Calculated properties

| Compound | Space group | System | Method | Result |
|---|---|---|---|---|
| Ni2FeS3 | Imm2 | - | r²SCAN | density 4.49 g/cm³; cohesive energy 4.28 eV/atom; states at Fermi level 0.403 per eV per atom |
| Ti16Ru15Sb | Fm-3m | (110) surface | r²SCAN | surface energy 2.47 J/m² |
| RbY2AsTe2 | P-3m1 | - | HSE | calculated least direct gap 2.04 eV; calculated band gap with spin-orbit coupling 0.59 eV |
| Nb3Y2CeO12 | C2/c | - | r²SCANh | calculated band gap with spin-orbit coupling 1.93 eV; density 5.74 g/cm³; energy above competing phases 5 meV/atom |
| Li2Ca2SiTe | P21/c | - | r²SCAN | volume 23.1 Å³ per atom |
| SnNi6Sb | Pmmn | - | r²SCAN | shear modulus 72 GPa; Young's modulus 190 GPa |
| SnMnO4 | Cmmm | - | HSE | calculated band gap 2.37 eV |
| TiNiF8 | Pnma | - | r²SCAN+rVV10 | shear modulus 22 GPa; Young's modulus 57 GPa |